Calculated properties

PuAgLi2Cl6 (R3, no. 146); r2SCAN+U; fully spin-polarised energy range at the top of the valence band 0.58 eV; spin splitting between the conduction band edges 1.67 eV
CuAgSbO4 (Imma, no. 74); r2SCAN+U; fully spin-polarised energy range at the top of the valence band 0.02 eV; spin splitting between the conduction band edges 0.08 eV
Fe4HoBaO7 (P1, no. 1); r2SCAN+U; fully spin-polarised energy range at the top of the valence band 0.23 eV; spin splitting between the conduction band edges 0.43 eV
Cs3Np2OCl10 (C2/m); r2SCAN+U; fully spin-polarised energy range at the top of the valence band 0.53 eV; spin splitting between the conduction band edges 0.75 eV
PuHgRbS3 (Cmcm, no. 63); r2SCAN+rVV10; fully spin-polarised energy range at the top of the valence band 1.59 eV; spin splitting between the conduction band edges 0.19 eV
W6NaCCl18 (P1, no. 1); r2SCAN+U+rVV10; fully spin-polarised energy range at the top of the valence band 0.17 eV; spin splitting between the conduction band edges 0.00 eV
C34H24F6MnN4O8 (P-1); r2SCAN+rVV10; fully spin-polarised energy range at the top of the valence band 1.39 eV; spin splitting between the conduction band edges 0.04 eV
FeMg2F6 (P42/mnm, no. 136); r2SCAN+U; fully spin-polarised energy range at the top of the valence band 1.84 eV; spin splitting between the conduction band edges 0.07 eV
CoFe5P6O24 (R3, no. 146); r2SCAN+U; fully spin-polarised energy range at the top of the valence band 0.01 eV; spin splitting between the conduction band edges 0.30 eV
Tl2Mn(H2P2O7)2·2H2O (P-1, no. 2); r2SCAN+U; fully spin-polarised energy range at the top of the valence band 1.52 eV; spin splitting between the conduction band edges 0.01 eV
Cu2Mo(NH3)4(CN)8 (Fdd2, no. 43); r2SCAN+rVV10; fully spin-polarised energy range at the top of the valence band 0.05 eV; spin splitting between the conduction band edges 1.47 eV
NiRe2O8·4H2O (P-1); r2SCAN+U+rVV10; fully spin-polarised energy range at the top of the valence band 0.36 eV; spin splitting between the conduction band edges 0.16 eV
Mn7F18 (P-1, no. 2); r2SCAN+U; fully spin-polarised energy range at the top of the valence band 3.15 eV; spin splitting between the conduction band edges 3.08 eV
MnW3P6O24 (R3, no. 146); r2SCAN+U; fully spin-polarised energy range at the top of the valence band 2.12 eV; spin splitting between the conduction band edges 0.33 eV
Cs2AmBr5 (Pnma); r2SCAN+rVV10; fully spin-polarised energy range at the top of the valence band 1.04 eV; spin splitting between the conduction band edges 2.55 eV
TaCeSr2O6 (P21/c, no. 14); r2SCAN+U; fully spin-polarised energy range at the top of the valence band 3.07 eV; spin splitting between the conduction band edges 0.09 eV
NpCaRb2O4 (P2/m, no. 10); r2SCAN+U; fully spin-polarised energy range at the top of the valence band 1.61 eV; spin splitting between the conduction band edges 0.32 eV
CsKUS3 (C2/c); r2SCAN+rVV10; fully spin-polarised energy range at the top of the valence band 1.16 eV; spin splitting between the conduction band edges 0.89 eV
Ba3F8 (Cm); DFT (r2SCAN); fully spin-polarised energy range at the top of the valence band 0.06 eV; spin splitting between the conduction band edges 6.18 eV
Ca4EuO10B3 (Cm, no. 8); DFT (r2SCAN); fully spin-polarised energy range at the top of the valence band 0.52 eV; spin splitting between the conduction band edges 3.70 eV
MoPaLi2O6 (P-1, no. 2); DFT (r2SCAN); fully spin-polarised energy range at the top of the valence band 2.41 eV; spin splitting between the conduction band edges 0.34 eV
UY3Tl3Te8 (R-3m, no. 166); r2SCAN+rVV10; fully spin-polarised energy range at the top of the valence band 0.15 eV; spin splitting between the conduction band edges 0.87 eV
V2Mn5Pb3O16 (P-3m1, no. 164); r2SCAN+U; fully spin-polarised energy range at the top of the valence band 1.40 eV; spin splitting between the conduction band edges 0.65 eV
TlInPuCl6 (Pc); r2SCAN+U; fully spin-polarised energy range at the top of the valence band 0.09 eV; spin splitting between the conduction band edges 1.10 eV
Pu2SrCs3Cl9 (P-3m1, no. 164); r2SCAN+U; fully spin-polarised energy range at the top of the valence band 5.18 eV; spin splitting between the conduction band edges 0.15 eV
Mn3ZnF8 (C222, no. 21); r2SCAN+U; fully spin-polarised energy range at the top of the valence band 0.25 eV; spin splitting between the conduction band edges 0.22 eV
MnCsP6O18 (P-1, no. 2); r2SCAN+U; fully spin-polarised energy range at the top of the valence band 0.17 eV; spin splitting between the conduction band edges 0.27 eV
PuCdKBr6 (P-31c, no. 163); r2SCAN+U; fully spin-polarised energy range at the top of the valence band 1.04 eV; spin splitting between the conduction band edges 1.15 eV
TlEuW2O8 (C2/c); DFT (r2SCAN); fully spin-polarised energy range at the top of the valence band 0.01 eV; spin splitting between the conduction band edges 3.27 eV
La2CrNpS6 (P21/c); DFT (r2SCAN); fully spin-polarised energy range at the top of the valence band 1.49 eV; spin splitting between the conduction band edges 0.98 eV
EuBa2B6O12 (R-3, no. 148); DFT (r2SCAN); fully spin-polarised energy range at the top of the valence band 5.14 eV; spin splitting between the conduction band edges 0.09 eV
PuIn2TlI6 (R3, no. 146); r2SCAN+U; fully spin-polarised energy range at the top of the valence band 0.05 eV; spin splitting between the conduction band edges 1.74 eV